{"compound": "MgScO(BO3)", "space_group": "C2/m", "method": "DFT (PBE)", "average volume per atom [A^3/atom]": 11}